Calculated properties

With LAK on r²SCAN geometries, we obtain for a Ga atom (bonded to 4 O; 3.30 Å from the defect) at an O vacancy (charge 0; the missing O was bonded to 3 In and 1 Ga; nearest metals In at 1.8 Å, In at 2.0 Å, In at 2.2 Å, Ga at 2.4 Å and Ga at 3.3 Å) in amorphous form of InGaZnO4 (remark: such values missed their lab check; a learned potential made the glass) a ⁷¹Ga C_Q of 20.3 MHz.